1. TaZr₇ in Fm-3m: DFT (r2SCAN) interband ε2 at 0.5 eV 24, interband ε2 at 0.75 eV 33, interband ε2 at 1 eV 26, interband ε2 at 1.25 eV 26, interband ε2 at 1.5 eV 28, interband ε2 at 2 eV 17
2. MnMgGeO₄ in Imma: r2SCAN+U effective mass of electrons along the crystallographic b axis 0.33 m0, c-axis electron effective mass 0.37 m0, me*[100] 0.38 m0
3. Zn₂HgK₂H₆ in P-1: r2SCAN shifted to the HSE06 gap lowest photon energy with direct absorption coefficient α_dir ≥ 1 μm⁻¹ 4.05 eV, computed absorption onset relative to the band gap 0.46 eV, lowest photon energy with direct absorption coefficient α_dir ≥ 10 μm⁻¹ 4.15 eV, coefficient of direct absorption for 589 nm light 0.00 per μm, theoretical maximum power conversion efficiency of a 0.5 μm thick solar cell from direct absorption 0.0 %
4. Ag3CrF7 in Cm: r2SCAN+U spontaneous magnetization 0.16 T, spin polarisation P(EF) 100 %
5. GaRu₅Zr₂Si₂ in P4/mbm: DFT (r2SCAN) Ga NQCC (absolute value) 15.4 MHz, highest nuclear quadrupole resonance frequency of gallium 7.72 MHz, zz component of the Si electric-field-gradient tensor in its principal axis system 0.74 ×10²¹ V/m², η of the EFG at Si 0.15
6. GaNi₅S in P4/mmm: DFT (r2SCAN) ρλ along the worst axis 19.2 ×10⁻¹⁶ Ω m²
7. MnKTe₂ in I-4m2: r2SCAN+rVV10 magnetic moment at the Mn site 4.12 μB, magnetic moment at the Te site -0.14 μB
8. GaZn₂Ba₂ in C2/m: DFT (r2SCAN) bulk modulus −V(∂P/∂V) 25.0 GPa
9. Ni₃Li₂AsO₈ in R-3: r2SCAN+U electron effective mass 5.00 m0
10. barite-type CaSO₄: DFT (r2SCAN) ΔHf -2.35 eV/atom [expt.: CaSO4 (Cmcm): formation enthalpy = -340.27 kcal/mol, or -2.4593 eV/atom (298 K)]
11. Sc₃Se₄ in R-3m: r2SCAN+rVV10 first-neighbor distance r(Sc–Se) 2.60 Å
12. Al₆Zn₂Pt in Immm: DFT (r2SCAN) CIELAB lightness L* 75, colour parameter a* -2, b* value -15, C* 15
13. ZrCuTlTeS₂ in Cmcm: r2SCAN+rVV10 S 3p partial density of states at the Fermi level per eV per S atom 0.010
14. C-type FeP₃O₉: r2SCAN+U shifted to the HSE06 gap lowest photon energy with direct absorption coefficient α_dir ≥ 1 μm⁻¹ 4.29 eV, computed absorption onset relative to the band gap 0.02 eV, lowest photon energy with direct absorption coefficient α_dir ≥ 10 μm⁻¹ 4.39 eV, coefficient of direct absorption for 589 nm light 0.00 per μm, theoretical maximum power conversion efficiency of a 0.5 μm thick solar cell from direct absorption 0.0 %
15. AgPt₄ in Immm: DFT (r2SCAN) mean ε2 over 800–2500 nm (interband only, no Drude term) 78
16. NiGa in P6/mmm: DFT (r2SCAN) density of states at the Fermi level 0.37 per eV per atom
17. Ga₂ZnIr₄Sc in P4/mmm: DFT (r2SCAN) density of states at the Fermi level 0.16 per eV per atom
18. C₁₀H₁₄O₄Pd in P2₁/c: r2SCAN+rVV10 electron effective mass 24.00 m0
19. NpGaCl₄ in R-3m: r2SCAN+rVV10 volume 27.3 Å3/atom
20. C₂H₅CuINS in P31c: r2SCAN+rVV10 shifted to the HSE06 gap refractive index for 589 nm light polarised normal to the c axis 2.09, n (E ∥ c, λ = 589 nm) 1.93
21. IrSc₂Sr₃O₉ in P-3m1: DFT (r2SCAN) average Bader volume of Sr 16.7 Å3, average Bader volume of Sc 7.9 Å3, average Bader volume of Ir 10.1 Å3, average Bader volume of O 13.4 Å3
22. PuLiNaCl₅ in C2/c: r2SCAN+rVV10 shifted to the HSE06 gap long-wavelength refractive index 1.63, optical dielectric constant 2.67, optical constant n at 589 nm 1.65, long-wavelength Δn 0.014, birefringence at 589 nm 0.011, Abbe number 44
23. RuTi₂S₄ in C2/m: DFT (r2SCAN) number of electrons in occupied 3d states per Ti atom 2.8, band center ε_3d − EF of occupied Ti states -3.12 eV, number of electrons in occupied 4d states per Ru atom 7.1, band center ε_4d − EF of occupied Ru states -2.74 eV, number of electrons in occupied 3p states per S atom 4.5, band center ε_3p − EF of occupied S states -4.69 eV
24. Zn₂ScCa in P4/mmm: DFT (r2SCAN) ε1 at 633 nm 2.2, imaginary permittivity ε″ at 633 nm 11